We ran rev-vdW-DF2 on SiI2CH2CHCH2_ad → SiICH2CHCH2_ad + I_ad on PtSi (011) (Si-terminated, axes b < a < c) and found that its r(Si···I) of the scissile bond in the transition structure is 3.19 Å, its absolute value of the transition-state imaginary frequency, frozen slab is 123 cm^-1, its Q_ads^TS (Bader, net) is -1.06 e and its ΔE_ZPE‡ for the forward reaction is -0.02 eV.

We ran rev-vdW-DF2 on the surface reaction SiI3N(C(CH3)(NCH3))(CH3)(ads) → SiI2N(C(CH3)(NCH3))(CH3)(ads) + I(ads) on NiSi2(111) with Si termination and found that its r(Si···I) of the scissile bond in the transition structure is 2.59 Å, its absolute value of the transition-state imaginary frequency, frozen slab is 23 cm^-1, its Q_ads^TS (Bader, net) is -0.40 e and its ΔE_ZPE‡ for the forward reaction is -0.01 eV.

We ran rev-vdW-DF2 on the transfer of one I atom from SiI3N(C(CH3)(NCH(CH3)2))(CH(CH3)2)* to the Si-terminated CoSi2(111) surface, leaving SiI2N(C(CH3)(NCH(CH3)2))(CH(CH3)2)* and found that its r(Si···I) of the scissile bond in the transition structure is 2.98 Å, its absolute value of the transition-state imaginary frequency, frozen slab is 38 cm^-1, its Q_ads^TS (Bader, net) is -0.15 e and its ΔE_ZPE‡ for the forward reaction is -0.03 eV.

We ran rev-vdW-DF2 on the decomposition step of surface-bound cyclic CH(SiI3)CHCHCHCH to cyclic CH(SiI2)CHCHCHCH plus adsorbed I on Co/Si-terminated CoSi(100) (remark: the barrier may be too low, as DFT didn't follow the whole path) and found that its r(Si···I) of the scissile bond in the transition structure is 2.94 Å, its absolute value of the transition-state imaginary frequency, frozen slab is 20 cm^-1, its Q_ads^TS (Bader, net) is -0.60 e and its ΔE_ZPE‡ for the forward reaction is -0.01 eV.

When the reaction SiI2(CH3)2* → SiI(CH3)2* + I* on Cu(111) is calculated with rev-vdW-DF2, the r(Si···I) of the scissile bond in the transition structure is 2.65 Å, the absolute value of the transition-state imaginary frequency, frozen slab is 98 cm^-1, the Q_ads^TS (Bader, net) is -0.02 e and the ΔE_ZPE‡ for the forward reaction is -0.03 eV.

We ran rev-vdW-DF2 on SiF3I* dissociation to SiF3* + I* on Ni-terminated δ-Ni2Si(100) (cell axes ordered b < a < c) (remark: DFT didn't follow the whole path) and found that its r(Si···I) of the scissile bond in the transition structure is 2.50 Å, its absolute value of the transition-state imaginary frequency, frozen slab is 73 cm^-1, its Q_ads^TS (Bader, net) is -0.09 e and its ΔE_ZPE‡ for the forward reaction is -0.02 eV.

When the dissociation of cyclo[CH(SiI3)CHCHCHCH]* into cyclo[CH(SiI2)CHCHCHCH]* and I* on the Si-terminated (112) surface of tetragonal MoSi2 is calculated with rev-vdW-DF2 (remark: the barrier may be too low, as DFT didn't follow the whole path), the r(Si···I) of the scissile bond in the transition structure is 2.95 Å, the absolute value of the transition-state imaginary frequency, frozen slab is 27 cm^-1, the Q_ads^TS (Bader, net) is -1.43 e and the ΔE_ZPE‡ for the forward reaction is -0.04 eV.